First-principles data

crystal  case  theory  valence band maximum below the vacuum level [eV]
hexagonal diamond elemental tin(10-10) slab  11.9 Å film with H-terminated surfaces  DFT (r2SCAN)  4.56